Calculated properties

Within DLPNO-CCSD(T)/CBS//B3LYP-D4 plus ωB97M-V/SMD solvation, the aqueous cleavage of the Al-N bond of Al(OH)2(H2O)-NH2 (a cluster model of AlN) by OH⁻ (3 further explicit waters, etchant at 1 mol/L, hydrolysis) (remark: this method missed its lab check; the metal has fewer neighbors than in many solids, so may react far more easily than its film; the metal may hold too few waters; ωB97M-V's barriers on metals are below measured ones) is found to have a Gibbs free energy barrier at 25 °C (largest rise from the reactants or any preceding minimum) of 1.6 kJ mol⁻¹ and a log10 of the Eyring rate constant per bond (s⁻¹) at 25 °C and 1 M etchant of 12.5.
Within LC-ωPBE-D3(BJ)/SMD//B3LYP-D4, the aqueous MoO₂(OH)-OMoO₂OH + H₃PO₄ reaction (Mo–O cleavage, MoO₃ cluster model) (no added explicit waters, c(etchant) = 1 mol dm⁻³, path starting with coordination of the new group to the metal) (remark: this method missed its lab check; the metal has fewer neighbors than in many solids, so may react far more easily than its film; the metal may hold too few waters; ωB97M-V's barriers on metals are below measured ones; forms with a further bridge, which can be much lower, were left out) is found to have a Gibbs free energy barrier at 25 °C (largest rise from the reactants or any preceding minimum) of 36.5 kJ mol⁻¹ and a log10 of the Eyring rate constant per bond (s⁻¹) at 25 °C and 1 M etchant of 6.4.
Within ωB97M-V/C-PCM//B3LYP-D4, aqueous-phase Hf–O bond breaking by the OH⁻ anion in hafnium silicate modeled by the HfF₃-OSi(OH)₃ cluster (1 M etchant, +3 explicit H2O, hydrolytic cleavage) (remark: this method missed its lab check; the metal has fewer neighbors than in many solids, so may react far more easily than its film; the metal may hold too few waters; ωB97M-V's barriers on metals are below measured ones; forms with a further bridge, which can be much lower, were left out) is found to have a Gibbs free energy barrier at 25 °C (largest rise from the reactants or any preceding minimum) of 69.5 kJ mol⁻¹ and a log10 of the Eyring rate constant per bond (s⁻¹) at 25 °C and 1 M etchant of 0.6.
the aqueous cleavage of the In-O bond of In(OH)2(H2O)-OZn(OH)(H2O)2 (a cluster model of an oxide of In, Ga, Zn or Sn, such as IGZO or ITO) by oxalic acid (plus 3 explicit H2O, etchant conc. 1 M, route beginning with attachment of the incoming group to the metal) was studied in ωB97M-V/SMD//B3LYP-D4 (remark: this method missed its lab check; the metal has fewer neighbors than in many solids, so may react far more easily than its film; the metal may hold too few waters; ωB97M-V's barriers on metals are below measured ones; forms with a further bridge, which can be much lower, were left out), where its Gibbs free energy barrier at 25 °C (largest rise from the reactants or any preceding minimum) equals 51.4 kJ mol⁻¹ and its log10 of the Eyring rate constant per bond (s⁻¹) at 25 °C and 1 M etchant equals 3.8.
the aqueous cleavage of the Si-O bond of Si(OSiH3)2(O⁻)-OSiH3 (a cluster model of SiO2 in an alkali) by H3PO4 (3 additional explicit H₂O, etchant at 1 mol L⁻¹, associative reaction path) was studied in ωB97M-V/C-PCM//B3LYP-D4 (remark: this method missed its lab check), where its Gibbs free energy barrier at 25 °C (largest rise from the reactants or any preceding minimum) equals 50.0 kJ mol⁻¹ and its log10 of the Eyring rate constant per bond (s⁻¹) at 25 °C and 1 M etchant equals 4.0.
H₂O₂-mediated oxidation of the silicon model compound SiH(SiH₃)₂–H at the Si–H bond in aqueous solution (concerted oxidation pathway, an alternative to the lowest one located, 6 additional explicit waters, etchant concentration 1 mol/L) was studied in r2SCAN-D4/SMD//B3LYP-D4 (remark: this method missed its lab check), where its Gibbs free energy barrier at 25 °C (largest rise from the reactants or any preceding minimum) equals 99.4 kJ mol⁻¹.
Within ωB97M-V/C-PCM//B3LYP-D4, Ge(OH)₃-GeH₃ as a germanium cluster model, Ge-Ge bond oxidized by CH3CO3H(aq) with HF(aq) (cluster + 3 explicit waters, 1 mol dm⁻³ etchant as a preassociated complex, competing non-lowest path, multistep oxidation) (remark: this method missed its lab check; probably too high, as this functional overestimates saddles with a long O-O bond; ωB97M-V's barriers for Ge and SiGe are far above those from measured etch rates) is found to have a Gibbs free energy barrier at 25 °C (largest rise from the reactants or any preceding minimum) of 101.8 kJ mol⁻¹.
Within ωB97M-V/C-PCM//B3LYP-D4, water-induced Si–O bond scission of Si(OH)₃-OH in aqueous medium (1 further explicit water, in pure water, an alternative to the lowest path found, associative path) (remark: this method missed its lab check) is found to have a Gibbs free energy barrier at 25 °C (largest rise from the reactants or any preceding minimum) of 108.7 kJ mol⁻¹.
Within ωB97M-V/SMD//B3LYP-D4, aqueous In-As scission with OH⁻ as the etching species (In(OH)₂(H₂O)-AsH₂ cluster for InAs) (1 M etchant, no further explicit water, hydrolysis) (remark: this method missed its lab check; the metal has fewer neighbors than in many solids, so may react far more easily than its film; the metal may hold too few waters; with so few waters the barrier may be far off; ωB97M-V's barriers on metals are below measured ones) is found to have a Gibbs free energy barrier at 25 °C (largest rise from the reactants or any preceding minimum) of 104.8 kJ mol⁻¹ and a log10 of the Eyring rate constant per bond (s⁻¹) at 25 °C and 1 M etchant of -5.6.
Within PBE0-D3(BJ)/SMD//B3LYP-D4, the aqueous-phase hydrolysis of the Zr-O linkage by water in the ZrF₃-OZr(OH)₃ cluster representing ZrO₂ (extra explicit H2O: 3, medium: pure water, reaction: hydrolysis) (remark: this method missed its lab check; the metal has fewer neighbors than in many solids, so may react far more easily than its film; the metal may hold too few waters; ωB97M-V's barriers on metals are below measured ones; forms with a further bridge, which can be much lower, were left out) is found to have a Gibbs free energy barrier at 25 °C (largest rise from the reactants or any preceding minimum) of 44.5 kJ mol⁻¹ and a log10(k_Eyring/s⁻¹) per bond at 25 °C in pure water of 5.0.
Within ωB97M-V/C-PCM//B3LYP-D4, HF₂⁻ cleavage of Si-C in SiF₃-CH₂NH₂(aq), a cluster model of a low-κ film as made or after plasma (3 additional explicit H₂O, etchant at 1 mol L⁻¹, associative reaction path) (remark: this method missed its lab check) is found to have a Gibbs free energy barrier at 25 °C (largest rise from the reactants or any preceding minimum) of 122.0 kJ mol⁻¹ and a log10 of the Eyring rate constant per bond (s⁻¹) at 25 °C and 1 M etchant of -8.6.
the aqueous cleavage of the Si-O bond of Si(OH)3-OAs(OH)2 (a cluster model of arsenic-doped oxide) by H2F3⁻ (3 further explicit waters, etchant at 1 mol/L, associative path) was studied in r2SCAN-D4/SMD//B3LYP-D4 (remark: this method missed its lab check), where its Gibbs free energy barrier at 25 °C (largest rise from the reactants or any preceding minimum) equals 49.0 kJ mol⁻¹ and its log10 of the Eyring rate constant per bond (s⁻¹) at 25 °C and 1 M etchant equals 4.2.